We ran DFT (PBEsol) on tetragonal lead titanate (biaxial ε_∥ = -3.6%, (001) plane) and found that its calculated smallest direct gap is 2.667 eV.
When CdMgSSe (Pmm2, orthorhombic) is calculated with r2SCAN meta-GGA (remark: without LO-TO splitting), the top optical phonon is 331 cm⁻¹.
When KLaTi2O6 (P4/mmm, tetragonal) is calculated with MACE-MPA-0 (machine-learned potential), the volume is 12 Å³ per atom.
We ran DFT-LDA on ThCr2Si2-type BaNi2As2 (ε_biax = +2.25% in the (001) plane, all other strains zero) and found that its density of states at the Fermi level is 0.734 states/eV per atom, its energy relative to the unstrained cell is 11.80 meV/atom and its mean in-plane stress, positive in tension is 4.237 GPa.